Calculated properties

According to LAK on r2SCAN geometries, an H atom (no metal; nearest O at 1.99 and 2.55 Å; H at 0.774 Å) at an O vacancy holding two H (charge +1; as H2; the missing O was bonded to 2 In and 1 Ga; nearest metals In at 2.1 Å, Ga at 2.3 Å, In at 3.0 Å, Ga at 3.7 Å and Ga at 3.8 Å) in amorphous-phase InGaZnO4 (remark: not checked against measurements; a learned potential made the glass; it may ionize in a larger cell; this form is never the stable one in HSE06) has an isotropic ¹H hyperfine coupling of 109 MHz, a principal ¹H hyperfine value (smallest in size) of 108 MHz, a principal ¹H hyperfine value (middle in size) of 108 MHz and a principal ¹H hyperfine value (largest in size) of 112 MHz. At the r2SCAN+rVV10 level, the reaction Si-O + HCl → Si-Cl + H-O of one molecule with one Si-O bond in amorphous SiO2 (at one 1.61 Å bond picked as typical, with the attacked Si bonded to 4 O, and the leaving O to 2 Si at an angle of 158° to the bond) (remark: barely checked against measurements; a learned potential made the glass; probably about 0.2 eV too low, to judge by coupled cluster on molecules) shows a transition-state energy (relative to the free gas and the empty glass) of 1.50 eV and an activation barrier (from the molecule's lowest state beside the bond) of 1.50 eV.